Computed values

According to r2SCAN+rVV10, HfRu2Te6 (Pnma) has a magnetic moment of 0.00 μB/atom.